[vdW-DF-C09] MgLaPt2P2 (P-3m1): heat of formation = -1.03 eV/atom
[vdW-DF2] HIrSSe (R3m): heat of formation = -0.25 eV/atom
[vdW-DF-cx] SrMgAu2Sn2 (P-3m1): heat of formation = -0.56 eV/atom
[HSE06 hybrid DFT] LuZnGa3 (I4mm): heat of formation = -0.33 eV/atom
[DFT (PBEsol)] BaScTe3 (C2/m): heat of formation = -1.24 eV/atom
[HSE06 hybrid DFT] CdPbSSe (P3m1): heat of formation = -0.58 eV/atom
[DFT (PBEsol)] TiNi2B2 (I4/mmm): heat of formation = -0.65 eV/atom
[SevenNet-l3i5 (machine-learned potential)] ZrRu3B (Pm-3m): heat of formation = -0.50 eV/atom
[DFT-LDA] In5B2Sb7 (I-4m2) (remark: doubtful: it includes the strain energy of another functional's geometry): heat of formation = 0.24 eV/atom
[SOGGA] ZnMnP (P4/nmm): heat of formation = -0.38 eV/atom
[r2SCAN meta-GGA] chalcopyrite zinc silicon nitride: heat of formation = -0.96 eV/atom
[N12] HfV4Se10 (P-3m1) (remark: doubtful: it includes the strain energy of another functional's geometry): heat of formation = -0.71 eV/atom